Simulation summary

GaGeTe3 (P-31m) / DFT (LDA) (remark: doubtful: it includes the strain energy of another functional's geometry) / formation enthalpy -0.09 eV/atom
TiTa2Mo5 (I4/mmm), +1.6% uniaxial strain along [110], other dimensions held / DFT (LDA) / calculated bandgap 0.00 eV
LaAgC (P4/nmm) / MACE-MPA-0 (machine-learned potential) / formation enthalpy 0.40 eV/atom
Mn2NiZnC (P4/mmm), UUD spin structure / WC / maximum site-projected spin moment 1.855 μB / ΔE vs. the calculation with initially parallel spins 17.73 meV per Mn atom